Computed values

When half-Heusler ZrNiSn is calculated with r²SCAN, the per-axis rms displacement of Zr atoms from equilibrium at 298 K is 0.064 Å, the per-axis rms displacement of Ni atoms from equilibrium at 298 K is 0.068 Å and the per-axis rms displacement of Sn atoms from equilibrium at 298 K is 0.065 Å.
When Y4MnOSe6 in P63mc is calculated with r²SCAN, the per-axis rms displacement of Y atoms from equilibrium at 298 K is 0.123 Å, the per-axis rms displacement of Mn atoms from equilibrium at 298 K is 0.111 Å, the per-axis rms displacement of O atoms from equilibrium at 298 K is 0.087 Å and the per-axis rms displacement of Se atoms from equilibrium at 298 K is 0.105 Å.
We ran r2SCAN+rVV10 on K2AuP in Cmcm and found that its per-axis rms displacement of K atoms from equilibrium at 298 K is 0.163 Å, its per-axis rms displacement of Au atoms from equilibrium at 298 K is 0.137 Å and its per-axis rms displacement of P atoms from equilibrium at 298 K is 0.136 Å.
When FrLaF4 in Pnma is calculated with r²SCAN, the per-axis rms displacement of Fr atoms from equilibrium at 298 K is 0.121 Å, the per-axis rms displacement of La atoms from equilibrium at 298 K is 0.084 Å and the per-axis rms displacement of F atoms from equilibrium at 298 K is 0.119 Å.
We ran r²SCAN on LaGe in Cmcm and found that its per-axis rms displacement of La atoms from equilibrium at 298 K is 0.087 Å and its per-axis rms displacement of Ge atoms from equilibrium at 298 K is 0.096 Å.
We ran r²SCAN on pabstite (BaSnSi3O9) and found that its per-axis rms displacement of Ba atoms from equilibrium at 298 K is 0.106 Å, its per-axis rms displacement of Sn atoms from equilibrium at 298 K is 0.065 Å, its per-axis rms displacement of Si atoms from equilibrium at 298 K is 0.065 Å and its per-axis rms displacement of O atoms from equilibrium at 298 K is 0.093 Å.
We ran r²SCAN on Ba4Ir2O9 in P-3m1 and found that its per-axis rms displacement of Ba atoms from equilibrium at 298 K is 0.089 Å, its per-axis rms displacement of Ir atoms from equilibrium at 298 K is 0.061 Å and its per-axis rms displacement of O atoms from equilibrium at 298 K is 0.108 Å.
We ran r²SCAN on Zn3Al2SeS5 in R3 and found that its per-axis rms displacement of Zn atoms from equilibrium at 298 K is 0.109 Å, its per-axis rms displacement of Al atoms from equilibrium at 298 K is 0.096 Å, its per-axis rms displacement of Se atoms from equilibrium at 298 K is 0.101 Å and its per-axis rms displacement of S atoms from equilibrium at 298 K is 0.097 Å.